Calculated properties

When a two-dimensional crystal of hexagonal GeNi3Te2 (P6_3/mmc) (layer count 2) is calculated with rVV10, the E_vac − E_F is 4.44 eV.
When cubic CHf3N3Zr (Pm-3m) is calculated with r2SCAN, the unit-cell parameter a is 4.561 Å.
We ran r2SCAN on A15 Cr3Rh and found that its density of states N(E) averaged over approximately E_F ± 0.4 eV is 1.387 states/eV per atom.
When AlGaP2S6Se2 (P1) is calculated with PET-MAD-S 1.6+D3(BJ) (machine-learned potential), the excess enthalpy over a mechanical mixture of P1 AlPS3Se and P1 GaPS3Se is 0.061 meV per atom.
We ran PBEsol on a (101)-oriented surface of tetragonal Ag2Cu (P4/nmm) (d_slab = 8.2 Å) and found that its calculated energy band gap is 0.00 eV.
We ran r2SCAN on Rb2RuCl4Br2 (I4/mmm) and found that its volume is 29.0 A^3/atom.
We ran PBEsol on tetragonal lithium aluminum telluride (LiAlTe2) (I-42d) and found that its volume is 29.5 A^3/atom.
When a (100)-oriented surface of monoclinic Ag5Cu3 (C2/m) (d_slab = 13.5 Å) is calculated with r²SCAN+D3(BJ)-ATM (remark: doubtful: it includes the strain energy of another functional's geometry), the surface energy is 1.46 J m⁻².
We ran HSE06 on a neutral native cadmium interstitial (Cd_i) in rhombohedral Cd4S6SeZn3 (R3m) (42-atom supercell) and found that its calculated largest eigenvalue gap in the neighborhood of the Fermi level is 1.658 eV and its calculated energy of the lowest unoccupied state relative to the highest occupied state is 1.658 eV.
When a substitutional bismuth impurity at the phosphorus site (BiP) (next to 6 Nb) in triclinic As3Nb5P5Ta3 (P1) (1 of 10 replaced) is calculated with r2SCAN, the density of states N(E) averaged over approximately E_F ± 0.4 eV is 0.224 states/eV per atom.
When a (100)-oriented surface of monoclinic Al2GaN3 (C2/m) (d_slab = 18.5 Å) is calculated with HSE06, the ionization energy is 5.25 eV.
When orthorhombic Au2Mg8Pd (Immm) is calculated with LDA (remark: doubtful: it includes the strain energy of another functional's geometry), the ΔH_f is -0.43 eV per atom.
We ran MACE-MPA-0 (machine-learned potential) on tetragonal Co4IrNiRh2 (I4/mmm) and found that its ΔH_f is 0.05 eV per atom.
When cubic potassium tantalate is calculated with PBEsol, the Voigt–Reuss–Hill shear modulus is 128.8 GPa, the E_Hill is 319.1 GPa, the VRH Poisson's ratio is 0.239, the longitudinal acoustic velocity (polycrystalline average) is 7.321 km/s, the transverse wave speed c_T in a polycrystalline solid is 4.287 km/s and the Debye temperature (elastic) is 606.5 K. Experiment gives KTaO3 (Pm-3m) a shear modulus of 124 GPa, a Young's modulus of 316 GPa, a Poisson's ratio of 0.27 and a Debye temperature of 594 K (cubic perovskite, from elastic constants, low-temperature limit).
We ran MACE-MPA-0 (machine-learned potential) on a substitutional gold impurity at the copper site (AuCu) in tetragonal AgCuSc4 (P4/mmm) (1 of 4 replaced) and found that its substitution energy E_sub is -1.01 eV.
When O substituting for F in PtAgF6 (R-3) (1 in 24) is calculated with r2SCAN, the unit-cell parameter a is 5.081 Å, the lattice constant c is 14.71 Å, the d_avg (doped site to nearest atom) is 1.837 Å and the change in cell volume per atom is -1.184 %.
When a (001) film of CoSe2 (about 10 Å thick, with S for the outermost Se) is calculated with PBEsol, the calculated energy band gap is 0.00 eV.
We ran DD-r²SCANH on Ni substituting for Nb in KNbO3 (P4mm) (25% Ni) (remark: doubtful) and found that its total spin moment per cell is 0.500 μB and its maximum atom-resolved spin moment is 0.063 μB.
We ran PET-OMat-S (machine-learned potential) on monoclinic Ga2GeN2SiSr4 (Pm) and found that its Voigt–Reuss–Hill shear modulus is 32.39 GPa, its E_Hill is 79.53 GPa, its maximum zone-centre phonon frequency ω_max of the modelled cell is 591.4 1/cm, its excess enthalpy over a mechanical mixture of P21/m Sr2GaGeN and P21/m Sr2GaSiN is 0.488 meV per atom, its VRH Poisson's ratio is 0.228 and its longitudinal acoustic velocity (polycrystalline average) is 4.602 km/s.
We ran HSE06 on a (11-20)-oriented surface of rhombohedral C4V3Zr (R-3m) (d_slab = 7.5 Å) and found that its E_vac − E_F is 3.74 eV.
We ran HSE06 on Zn substituting for Ga (next to 2 As and 2 Bi) in Ga4As3Bi (C2) (1 in 24) (remark: doubtful) and found that its total spin moment per cell is 0.272 μB and its maximum atom-resolved spin moment is 0.035 μB.
We ran PBEsol on a (11-20)-oriented surface of trigonal Co2MoRh (P3m1) (d_slab = 4.0 Å) and found that its density of states N(E) averaged over approximately E_F ± 0.2 eV is 1.257 states/eV per atom, its degree of spin polarisation around E_F is -33.26 % and its maximum atom-resolved spin moment is 1.930 μB.
We ran PBEsol on trigonal Pd2PtTe6 (P-3m1) and found that its density of states N(E) averaged over approximately E_F ± 0.4 eV is 0.441 states/eV per atom.
We ran BEEF-vdW on a (010)-oriented surface of monoclinic BrCsF2Sn (Cm) (d_slab = 7.1 Å) and found that its calculated energy band gap is 3.39 eV.